Simulation summary

When CoMg3Pt12 (P4/mmm) is calculated with DFT-r2SCAN, the DOS(EF) is 0.79 per eV per atom.
When ordered Ti3Ga0.75Al0.25 (P4/mmm) is calculated with DFT-r2SCAN, the mean atoms-in-molecules (AIM) basin volume for Ti is 14.1 Å3, the mean atoms-in-molecules (AIM) basin volume for Ga is 23.0 Å3 and the mean atoms-in-molecules (AIM) basin volume for Al is 22.2 Å3.
When AuZn3Zr3 (Imm2) is calculated with DFT-r2SCAN, the DOS(EF) is 0.63 per eV per atom.
We ran DFT-r2SCAN on CoDySn (Pnma) and found that its cobalt electric field gradient (Vzz) is 3.83 ×10²¹ V/m², its Co quadrupolar asymmetry parameter ηQ is 0.31, its magnitude of the Co quadrupole coupling constant is 38.9 MHz, its highest ν_NQR(Co) is 8.26 MHz, its tin electric field gradient (Vzz) is 5.30 ×10²¹ V/m² and its Sn quadrupolar asymmetry parameter ηQ is 0.61.
When AuInTe (P3m1) is calculated with r2SCAN+rVV10, the imaginary dielectric function ε2 (interband only) at 0.5 eV is 4.1, the imaginary dielectric function ε2 (interband only) at 0.75 eV is 14, the imaginary dielectric function ε2 (interband only) at 1 eV is 39, the imaginary dielectric function ε2 (interband only) at 1.25 eV is 38, the imaginary dielectric function ε2 (interband only) at 1.5 eV is 35 and the imaginary dielectric function ε2 (interband only) at 2 eV is 22.
When Cu4CrS4 (I-42m) is calculated with DFT-r2SCAN, the magnitude of the S quadrupole coupling constant is 3.81 MHz and the highest ν_NQR(S) is 1.91 MHz.
When Cl5Cs3Cu (I422) is calculated with r2SCAN+U+rVV10, the number of 5p electrons per cesium atom in filled states is 6.0, the occupied Cs 5p band center relative to the valence band maximum is -6.18 eV, the number of 3d electrons per copper atom in filled states is 9.3, the occupied Cu 3d band center relative to the valence band maximum is -3.51 eV, the number of 3p electrons per chlorine atom in filled states is 5.7 and the occupied Cl 3p band center relative to the valence band maximum is -1.23 eV.
When RhSc2Zn16 (R3m) is calculated with DFT-r2SCAN, the imaginary dielectric function ε2 (interband only) at 3 eV is 19 and the imaginary dielectric function ε2 (interband only) at 5 eV is 7.6.